First-principles data

1. amorphous SiO2 with 4.1 OH per nm², reaction O-H* + Hf(MeCp)2Me2 → O-Hf(MeCp)2Me* + CH4 (Hf(MeCp)2Me2 = dimethylbis(methylcyclopentadienyl)hafnium) at a full inhibitor layer of acetic acid (bound by AcOH + OH* → C2H3O2* + H2O; 3.4 per nm²), less one molecule per cell,, 1.45 nm² cell, gas at 10 Pa: transition-state theory on rev-vdW-DF2//r2SCAN+rVV10 (remark: not checked against measurements; an unconfirmed saddle; one patch of a glass that a learned potential made; the slab has a lower form; with estimated vibrations) kB T² d ln k/dT for the reaction from the adsorbed state at 250 °C 0.68 eV, log10 of the first-order rate constant for reaction of the adsorbed species, in s⁻¹, at 250 °C 4.7, base-10 logarithm of the reverse rate coefficient in s⁻¹ at 250 °C -11.7, base-10 logarithm of the reactive sticking coefficient, 250 °C -7.9
2. substrate-free 1L 2H-MoTe2 containing an intralayer Ti interstitial: r2SCAN+rVV10 + SOC (remark: such values missed their lab check) acceptor ionization energy (−1/0) 1.07 eV, (−1/0) CTL below the CBM -0.03 eV, defect level ε(0/-1) with respect to the vacuum level -3.88 eV, (−2/−1) CTL above the VBM 1.51 eV, (−2/−1) CTL below the CBM -0.47 eV, defect level ε(-1/-2) with respect to the vacuum level -3.44 eV
3. the gas-phase dissociative electron attachment e⁻ + Re(O)Me → ReO⁻ + CH3: r2SCAN-D4//ωB97X-D3(BJ) (remark: not checked against measurements) Eth (thermochemical, 0 K) 1.85 eV
4. the gas-phase ion-pair formation e⁻ + RhBr3 → RhBr2⁺ + Br⁻ + e⁻: r2SCAN-D4//ωB97X-D3(BJ) (remark: not checked against measurements; a ground state's spin is unsure) Eth (thermochemical, 0 K) 8.03 eV
5. neutral Ne atom interacting with a neutral Hg atom in vacuum, μ < 0 if Hg is δ−, lowest-energy electronic solution found: scalar-relativistic r2SCAN electric dipole moment at an internuclear distance of 0.25 Å -1.62 D, electric dipole moment at an internuclear distance of 0.3 Å -2.81 D, electric dipole moment at an internuclear distance of 0.35 Å -2.94 D, electric dipole moment at an internuclear distance of 0.4 Å 0.76 D, electric dipole moment at an internuclear distance of 0.45 Å 1.16 D, electric dipole moment at an internuclear distance of 0.5 Å 2.02 D
6. hexagonal lanthanum(III) oxide (No. 164), Sc-on-La substitution: r²SCAN number of unpaired electrons per defect of charge +2 0.0, number of unpaired electrons per defect of charge 0 0.0, number of unpaired electrons per defect of charge -1 1, local magnetic moment on the Sc atom in charge state -1, within its PAW sphere 0.01 Bohr magnetons
7. wz-Al0.75Sc0.25N with Si and compensating vacancies on 12.5% and 4.17% of the cation lattice sites, respectively, σ = 0, Al28Sc12Si6N48 SQS (one configuration), lowest path found for P reversal of 48 f.u., no constraint on the path: HSE06 on r2SCAN+rVV10 geometries calculated band-gap energy (at the transition state) 3.82 eV
8. baddeleyite (zirconium oxide), Si-on-Zr substitution adjacent to a Nb-on-Zr substitution, charge -1, C1 symmetry, local vibrational mode: the 2nd highest of 2, mainly a stretch of O-Si: PBEsol at r2SCAN's lattice (remark: its lab check passed, but had no case like this) harmonic frequency ω 823 cm⁻¹